Simulation summary

Q: What does r2SCAN give for the indium zirconium sulfide InZr3S6 [P2_1/m, monoclinic]?
A: The mean Bader charge on indium atoms is 0.81 e, the mean Bader charge on zirconium atoms is 2.10 e and the mean Bader charge on sulfur atoms is -1.18 e.